crystal, space group, system, functional, calculated band gap [eV]
Br₃C₆Cl₃, "C2/c, monoclinic", -, vdW-DF-C09, 2.53
GaIn₂N₃, "P3m1, trigonal", -, r2SCAN0, 1.99
InGaB4As6, Cm, -, HSE06 hybrid DFT, 0.92
CdO₅Te₂, "C2/c, monoclinic", -, r2SCAN meta-GGA, 2.93
Cu₁₂FeIn₃, "P4/mmm, tetragonal", +1.5% strain applied along the [100] axis, r2SCAN meta-GGA, 0.00
Co4PtPd2Ni3, P4mm, at 15 GPa, r2SCAN meta-GGA, 0.00
FeNb₄Ta₃, "P4/mmm, tetragonal", ferromagnetic (110) planes stacked antiferromagnetically, r2SCAN meta-GGA, 0.00
LiTaS3, Pnma, +3% biaxial strain in the (010) plane, evGW0@r2SCAN, 2.12